Computed values

formula, symmetry, functional, remark, ΔH_mix relative to CoNi3Si8 (Pmmm) and CoPd3Si8 (Pmmm) [meV per atom]
CoNiPd2Si8, Pmmm, DFT-LDA, doubtful: it includes the strain energy of another functional's geometry, 11.38